| Crystal | Space group | System | Functional | Remark | Result |
|---|---|---|---|---|---|
| CaCuSnO4 | I4mm | - | WC | doubtful | DOS near EF (about ±0.2 eV) 0.105 states/eV per atom |
| tetragonal Al5 Cu2 Ni3 | No. 123 | [110] axis strained by +3%, remaining dimensions unchanged | PBEsol | doubtful: the k-mesh, or the interpolation on it, may be too coarse | DOS near EF (about ±0.2 eV) 0.267 states/eV per atom |
| L12 TaIr3 | - | - | SCAN | - | DOS near EF (about ±0.2 eV) 0.303 states/eV per atom; ⟨vF⟩ 6.867 10⁵ m/s |
| SnPb2Ge3 | I-4m2 | - | PBEsol | - | DOS near EF (about ±0.2 eV) 0.135 states/eV per atom |
| Ti3Pb | P63/mmc | - | optB88-vdW | - | DOS near EF (about ±0.2 eV) 1.200 states/eV per atom |
| trigonal Hf1 S2 Se2 V1 | No. 164 | - | PBE+D3(BJ) | - | DOS near EF (about ±0.2 eV) 0.378 states/eV per atom; spin polarisation of the electronic states near the Fermi level 68.41 %; largest atomic spin magnetic moment 1.199 Bohr magnetons |
| hexagonal Mo1 Re1 S2 Se2 | No. 187 | - | rSCAN | - | DOS near EF (about ±0.2 eV) 0.398 states/eV per atom |
| tetragonal Mo1 Re3 | No. 139 | - | PBE | - | DOS near EF (about ±0.2 eV) 0.819 states/eV per atom; ⟨vF⟩ 6.844 10⁵ m/s; total-energy difference E − E_Pmm2 -5.01 meV/atom |
| hexagonal Co6 Mo1 Nb1 | No. 187 | - | r²SCAN+rVV10 | - | DOS near EF (about ±0.2 eV) 0.941 states/eV per atom |
| hexagonal Se4 Sn1 W1 | No. 187 | - | vdW-DF-cx | - | DOS near EF (about ±0.2 eV) 0.333 states/eV per atom |
| anti-rutile dititanium nitride | - | (001) biaxial strain, ε = -1.6% | r2SCAN | - | DOS near EF (about ±0.2 eV) 0.454 states/eV per atom; E_strain 9.953 meV/atom; mean biaxial stress (tension positive) -8.024 GPa |
| cubic Pt2 Th1 | No. 227 | - | r2SCAN | - | DOS near EF (about ±0.2 eV) 0.767 states/eV per atom; modulus of rigidity (Hill average) 71.97 GPa; E_Hill 191.2 GPa; elastic tensor component C11 262.6 GPa; elastic tensor component C12 146.7 GPa; elastic tensor component C44 83.14 GPa |
| orthorhombic Nb3 W1 | No. 51 | - | SCAN | - | DOS near EF (about ±0.2 eV) 1.019 states/eV per atom |
| TaNb3P4 | Pm | -0.5% uniaxial strain along [001] | r2SCAN | - | DOS near EF (about ±0.2 eV) 0.626 states/eV per atom |
| FeTe2 | P-3m1 | - | rev-vdW-DF2 | not the ground state | DOS near EF (about ±0.2 eV) 1.156 states/eV per atom; ⟨vF⟩ 2.597 10⁵ m/s; spin polarisation of the electronic states near the Fermi level -62.68 %; largest atomic spin magnetic moment 1.073 Bohr magnetons |
| hexagonal Lu1 Pt1 Sn1 | No. 189 | - | PBEsol | - | DOS near EF (about ±0.2 eV) 0.334 states/eV per atom |